Simulation summary

formula; symmetry; case; theory; remark; result
L12 AgAu₃; -; Pd replacing Ag, substitution level 1/8; PW91; -; density of states within about 0.4 eV of the Fermi level 0.284 states/eV per atom
Mn₂ZnS₃; Immm, orthorhombic; -; PET-OMat-S (machine-learned potential); not the ground state; "shear modulus (Hill average) 38.15 GPa; Young's modulus (Hill average) 94.67 GPa; Poisson's ratio (Hill average) 0.241; longitudinal speed of sound in a polycrystal 5.052 km/s; transverse speed of sound in a polycrystal 2.952 km/s; elastic Debye temperature 377.9 K"